Simulation summary

formula, space group, functional, "Eg (r2SCAN, no SOC) [eV]", experiment
Ac3Mg2VO9, P-3m1, r2SCAN, 1.46, -
monoclinic germanium dioxide, -, r2SCAN, 2.86, "GeO2 (rutile, P42/mnm): band gap 4.68 eV"
Ir3Si5, P21/c, r2SCAN, 1.09, "band gap 1.2 eV (monoclinic, 300 K)"
SrSiF, R-3m, r2SCAN, 0.52, -
Ba₂AlSbO₆, Fm-3m, r2SCAN, 2.30, -
KLiSnF6, P-31c, r2SCAN, 6.62, -
KSrInAs₂, C2/m, r2SCAN, 0.51, -
C₂₆H₃₁NO₄, P1, r2SCAN, 3.64, -
Cu₃TaTe₃S, R3m, r2SCAN, 1.22, -
CsAgZrSeS₂, P2₁/m, r2SCAN, 0.67, -
LaSb₃S₆, P2₁/m, r2SCAN, 1.15, -
InSiS₃, C2/m, r2SCAN, 1.86, -
Li₆B₄O₉, P2₁/c, r2SCAN, 5.66, -
SrMoO4, C2/m, r2SCAN, 4.55, -
CdSbCl, Ima2, r2SCAN, 0.45, -
KTlMo2O8, P-3m1, r2SCAN, 3.63, -